Simulation summary

crystal & symmetry & method & result \\
\hline
Sc$_2$Co$_5$P$_3$ & Cmc2$_1$ & DFT-r2SCAN & states at the Fermi level per eV per atom of its element (Sc 3d) 0.34; states at the Fermi level per eV per atom of its element (Co 3d) 0.54; states at the Fermi level per eV per atom of its element (P 3p) 0.18 \\
BaYRh$_4$ & F$\bar{4}$3m & DFT-r2SCAN & states at the Fermi level per eV per atom of its element (Ba 5d) 0.22; states at the Fermi level per eV per atom of its element (Y 4d) 0.22; states at the Fermi level per eV per atom of its element (Rh 4d) 0.88 \\
VMn$_2$Fe & F$\bar{4}$3m & DFT-r2SCAN & states at the Fermi level per eV per atom of its element (V 3d) 0.54; states at the Fermi level per eV per atom of its element (Mn 3d) 0.82; states at the Fermi level per eV per atom of its element (Fe 3d) 1.07 \\
ZrNbCu$_2$Si$_4$ & P4mm & DFT-r2SCAN & states at the Fermi level per eV per atom of its element (Zr 4d) 0.38; states at the Fermi level per eV per atom of its element (Nb 4d) 0.39; states at the Fermi level per eV per atom of its element (Cu 3d) 0.045; states at the Fermi level per eV per atom of its element (Si 3p) 0.11 \\
CrFe$_{14}$Si & Cmmm & DFT-r2SCAN & states at the Fermi level per eV per atom of its element (Cr 3d) 1.04; states at the Fermi level per eV per atom of its element (Fe 3d) 0.47; states at the Fermi level per eV per atom of its element (Si 3p) 0.29 \\
LaNi$_3$CuAl & P2/m & DFT-r2SCAN & states at the Fermi level per eV per atom of its element (La 5d) 0.81; states at the Fermi level per eV per atom of its element (La 4f) 0.060; states at the Fermi level per eV per atom of its element (Ni 3d) 0.63; states at the Fermi level per eV per atom of its element (Cu 3d) 0.15; states at the Fermi level per eV per atom of its element (Al 3p) 0.46 \\
Nb5Ge3B & P63/mcm & DFT-r2SCAN & states at the Fermi level per eV per atom of its element (Nb 4d) 0.75; states at the Fermi level per eV per atom of its element (Ge 4s) 0.010; states at the Fermi level per eV per atom of its element (Ge 4p) 0.10; states at the Fermi level per eV per atom of its element (B 2p) 0.13 \\
Sc$_3$Mo$_3$Ru$_{10}$B$_4$ & Amm2 & DFT-r2SCAN & states at the Fermi level per eV per atom of its element (Sc 3d) 0.20; states at the Fermi level per eV per atom of its element (Mo 4d) 0.35; states at the Fermi level per eV per atom of its element (Ru 4d) 0.30; states at the Fermi level per eV per atom of its element (B 2p) 0.13 \\
Gd$_5$Fe$_2$B$_6$ & R$\bar{3}$m & DFT-r2SCAN & states at the Fermi level per eV per atom of its element (Gd 5d) 0.54; states at the Fermi level per eV per atom of its element (Gd 4f) 0.024; states at the Fermi level per eV per atom of its element (Fe 3d) 0.94; states at the Fermi level per eV per atom of its element (B 2p) 0.10 \\
LaMg$_2$AuGe & I4mm & DFT-r2SCAN & states at the Fermi level per eV per atom of its element (La 5d) 0.65; states at the Fermi level per eV per atom of its element (La 4f) 0.048; states at the Fermi level per eV per atom of its element (Au 5d) 0.042; states at the Fermi level per eV per atom of its element (Ge 4s) 0.019; states at the Fermi level per eV per atom of its element (Ge 4p) 0.13 \\
half-Heusler HfIrAs & - & DFT-r2SCAN & states at the Fermi level per eV per atom of its element (Hf 5d) 0.012; states at the Fermi level per eV per atom of its element (Ir 5d) 0.001; states at the Fermi level per eV per atom of its element (As 4s) 0.00; states at the Fermi level per eV per atom of its element (As 4p) 0.002 \\
MnNi$_6$Ge & P4/mmm & DFT-r2SCAN & states at the Fermi level per eV per atom of its element (Mn 3d) 0.24; states at the Fermi level per eV per atom of its element (Ni 3d) 0.55; states at the Fermi level per eV per atom of its element (Ge 4s) 0.047; states at the Fermi level per eV per atom of its element (Ge 4p) 0.26 \\
LaAsS & Pnma & DFT-r2SCAN & states at the Fermi level per eV per atom of its element (La 5d) 0.00; states at the Fermi level per eV per atom of its element (La 4f) 0.00; states at the Fermi level per eV per atom of its element (As 4s) 0.001; states at the Fermi level per eV per atom of its element (As 4p) 0.004; states at the Fermi level per eV per atom of its element (S 3p) 0.00 \\
EuAl$_2$Ge & Pnma & DFT-r2SCAN & states at the Fermi level per eV per atom of its element (Eu 5d) 0.15; states at the Fermi level per eV per atom of its element (Eu 4f) 0.14; states at the Fermi level per eV per atom of its element (Al 3p) 0.050; states at the Fermi level per eV per atom of its element (Ge 4s) 0.008; states at the Fermi level per eV per atom of its element (Ge 4p) 0.066 \\
NiRh$_5$Se$_8$ & F$\bar{4}$3m & DFT-r2SCAN & states at the Fermi level per eV per atom of its element (Ni 3d) 0.87; states at the Fermi level per eV per atom of its element (Rh 4d) 0.78; states at the Fermi level per eV per atom of its element (Se 4p) 0.40 \\
Li9Al4Sn5 & P-3m1 & DFT-r2SCAN & states at the Fermi level per eV per atom of its element (Al 3p) 0.20; states at the Fermi level per eV per atom of its element (Sn 5s) 0.078; states at the Fermi level per eV per atom of its element (Sn 5p) 0.22 \\